transition-state theory on HSE06-D3(BJ)//r2SCAN+rVV10 run on amorphous SiO2 film surface with an areal OH density of 4.1/nm², reaction O-[C3H9Si]* + TaCl5 → O-TaCl4* + [C3H9Si]Cl at a full inhibitor layer of (dimethylamino)trimethylsilane (bound by SiMe3(NMe2) + H* → SiC3H9* + C2H7N; 2.8 per nm²), supercell area 1.45 nm², p_gas = 10 Pa (remark: not checked against measurements; an unconfirmed saddle; one patch of a glass that a learned potential made; the slab has a lower form; with estimated vibrations) finished: Arrhenius activation energy for reaction from the adsorbed state (400 °C) = 1.62 eV, decadic logarithm of the rate coefficient in s⁻¹ for reaction out of the adsorbed state at 400 °C = 2.3, log10 of the reverse rate constant in s⁻¹ at 400 °C = 3.8, log10 of the reaction probability per surface collision at 400 °C = -10.3